Simulation summary

Q: What does r2SCAN+D3(BJ) give for orthorhombic SiCl<sub>2</sub>F<sub>3</sub>Br in Cmce, orthorhombic (at 0.5 GPa)?
A: The effective mass of electrons is 2.36 m0.